Computed values

Within PBE0-D3(BJ), the gas-phase reaction GeMe(OMe)3 → Ge(OMe)3 + Me is found to have a BDE_298 of 327.6 kJ mol⁻¹ and an entropy of reaction, ΔS_rxn (T = 298 K, P = 1 bar) of 156 J/(mol K). Within PBEsol ΔSCF on r²SCAN+rVV10 geometries, an N atom (bonded to 2 C and Hf, and to In of the surface) of intact adsorbed Hf(NMe2)4 on clean amorphous InGaZnO4 (areal coverage of 0.86 per square nanometer) (remark: not checked against measurements; one small patch, and a learned potential made the glass; partly dissociated, with a bond stretched by over 18%) is found to have a shift of the nitrogen 1s binding energy from that of nitrogen bonded to 2 C and one Hf in tetrakis(dimethylamino)hafnium vapour of 0.87 eV. ZnEt2 adsorbed on bare AlN(10-10) (coverage 0.59 per nm², reacted: split into ZnC2H5 (on N) and C2H5 (on Al), 1 Zn-C bond opened) was studied in RPBE-D3//r²SCAN+rVV10 (remark: not checked against measurements; other products may be lower), where its reaction energy for chemisorption from the gas, with reaction at the surface (negative = exothermic) equals -2.58 eV. the intermediate in the aqueous cleavage of the Si-O bond of Si(OSiH3)2(OH)-OSiH3 (a cluster model of SiO2) by F⁻ with NH4⁺ (3 further explicit waters, etchant at 1 mol/L, its parts already together, associative path; at this point: adduct) was studied in ωB97M-V/SMD//B3LYP-D4, where its Si(central)–O(leaving) Wiberg index equals 0.52, its IAO partial charge of the central Si equals 1.89 e, its partial charge on the leaving oxygen from intrinsic atomic orbital analysis equals -1.01 e and its Si-F WBO (newly formed bond) equals 0.48. Within ωB97M-V/C-PCM//B3LYP-D4, the acidic hydrolysis of the SiC or SiCO cluster model Si(OH)3-CH(SiH3)2 at its Si–C bond by H3O⁺ in the aqueous phase (3 more waters included explicitly, 1 mol dm⁻³ etchant, proceeds dissociatively) (remark: this method missed its lab check; the change with temperature is unreliable; probably too high, as the hydronium must stay beside the bond) is found to have a log₁₀(k_TST/s⁻¹) per bond (80 °C, [etchant] = 1 M) of -14.6 and a log₁₀(k_TST/s⁻¹) per bond (160 °C, [etchant] = 1 M) of -11.5. Within r²SCAN-D4//ωB97X-D3(BJ), the gas-phase ion-pair formation e⁻ + IO2 → IO⁺ + O⁻ + e⁻ (remark: not checked against measurements) is found to have a thermochemical threshold at 0 K of 10.80 eV. The reaction HfCl4 → HfCl3* + Cl* at a full inhibitor layer of acetic acid (bound by AcOH → C2H3O2* + ½ H2; 6.7 per nm²) on bare Cu(111) slab (1.48 nm² surface unit cell, gas-phase pressure of 10 Pa) was studied in transition-state theory on rev-vdW-DF2//r²SCAN+rVV10 (remark: not checked against measurements; from a constrained structure, not a true saddle; the inhibitors move aside, over an unknown barrier; the top may be a constrained point on the way into the layer; with estimated vibrations), where its Arrhenius activation energy of the reaction from the adsorbed state at 250 °C equals 0.42 eV, its log10(k/s⁻¹) from the adsorbed state at 250 °C equals 9.4, its log10(k_−1/s⁻¹) for the reverse step at 250 °C equals 0.9 and its log10 of the reaction probability at 250 °C equals -1.2. Within ωB97X-D3(BJ), gaseous AlF3(NHMe2)⁻ (doublet, in loosely held pieces, anion of: (dimethylamine)trifluoroaluminium) (remark: the ion is at best metastable) is found to have a shortest Al–F distance of 1.705 Å and an Al–N distance of 3.857 Å. the reaction Rh(EtCp)(cod)* + H* → Rh(cod)* + EtCpH* on Rh(211) (EtCpH: 1-ethylcyclopentadiene, cod: 1,5-cyclooctadiene) was studied in RPBE//rev-vdW-DF2 (remark: this method puts whole depositions too far uphill), where its reaction energy for separately adsorbed reactants and products equals -2.17 eV. the gas-phase reaction between SiHCl3 and atomic H yielding SiCl3 and H2 by abstraction was studied in ωB97X-D3(BJ), where its Si–H bond distance (reacting bond, first reactant) equals 1.47 Å, its Mayer bond order (MBO) of the reactive Si–H bond in the first reactant equals 0.94 and its q_Hirshfeld(Si) in the first reactant equals 0.35 e. the reaction CH3CHO* + O* → CH3CO* + OH* on W(110) was studied in harmonic transition-state theory on rev-vdW-DF2 (remark: this method missed its lab check on barriers), where its log10 of the forward rate coefficient in s⁻¹ per surface site at 200 °C, for unit coverages of the reactants equals -2.4, its log10 of the forward rate coefficient in s⁻¹ per surface site at 300 °C, for unit coverages of the reactants equals 0.3, its log10 of the forward rate coefficient in s⁻¹ per surface site at 400 °C, for unit coverages of the reactants equals 2.2 and its log10 of the site-normalized backward rate constant in s⁻¹ at unit coverages, 300 °C equals 5.2. Within optB88-vdW//rev-vdW-DF2, the reaction TaN* → Ta* + N* on N-terminated ε-TaN(10-11) (remark: this method puts whole depositions too far uphill) is found to have a reaction energy for separately adsorbed reactants and products of 1.31 eV. the wet-etch step in which aqueous F⁻ breaks the Si-O bond of the SiO2 cluster model Si(OSiH3)2(OH)-OSiH3 (3 additional explicit water molecules, 1 M etchant, associative mechanism) was studied in r²SCAN-D4/SMD//B3LYP-D4 (remark: this method missed its lab check), where its ΔG(separated reactants → reactant complex) at 25 °C equals 12.8 kJ mol⁻¹, its ΔG_TS1 relative to the sum of the isolated reactants (Si–F bond making, T = 25 °C) equals 29.8 kJ mol⁻¹, its free energy of the adduct intermediate relative to the isolated reactants at 25 °C equals 19.8 kJ mol⁻¹, its Gibbs free energy of TS2 (Si–O bond cleavage) relative to the separated reactants at 25 °C equals 64.8 kJ mol⁻¹ and its Gibbs energy ΔG of the post-reactive complex relative to the reactants at infinite separation (25 °C) equals 23.0 kJ mol⁻¹. Within r²SCAN + spin-orbit coupling, TlCu2Se2 (space group I4/mmm) (r2SCAN structure) is found to have a ballistic conductance per unit area across the (001) plane of 0.163 ×10¹⁵ S/m², a ballistic conductance per unit area across the (100) plane of 0.391 ×10¹⁵ S/m², a ballistic conductance per unit area across the (110) plane of 0.389 ×10¹⁵ S/m², a ballistic conductance per unit area across the (101) plane of 0.380 ×10¹⁵ S/m² and a ballistic conductance per unit area across the (111) plane of 0.385 ×10¹⁵ S/m². Within r²SCAN+rVV10, the reaction Si-H + NH3 → Si-NH2 + H2 of one molecule with one Si-H bond in hydrogenated amorphous silicon carbonitride (a-SiCN:H, 21 at.% H, Si46N32C26H28 cell) (at one 1.49 Å Si–H bond selected for a low transition-state energy, attacked Si coordinated by 1 H and 3 C, leaving H by 1 Si) (remark: barely checked against measurements; the glass is a bond-switching model; other bonds change too; this glass's gap and easiest reactions may be those of defects; probably about 0.2 eV too low, to judge by coupled cluster on molecules; the highest of 2 saddles) is found to have a transition-state energy relative to the gas-phase molecule and pristine glass of 0.89 eV and a ΔE‡ relative to the molecule's lowest minimum beside the bond of 1.30 eV. Within r²SCAN+rVV10, polar o-HfO2 co-doped on the cation sublattice with Sc (12.5%) and Ta (12.5%) (zero external stress, single Hf24Sc4Ta4O64 SQS cell, concerted ferroelectric switching by O migration across the cation layers via Pbcm) is found to have a mean anion–cation relative displacement of 0.686 Å and an average effective charge carried by an anion during switching of -2.03 e.